Calculations on Ca2ScRuO6 [P21/c, no. 14] with r2SCAN meta-GGA yield a magnetic moment of 0.00 μB per atom. Calculations on BaB2O4 [Pnnm] with r2SCAN meta-GGA yield a formation energy of -2.90 eV per atom.